{"compound": "tetragonal magnesium hafnium nitride MgHfN2", "space_group": "I4_1/amd, tetragonal", "system": "+1.2% axial strain in the [100] direction", "method": "revTPSS", "theoretical bandgap energy [eV]": 0.72}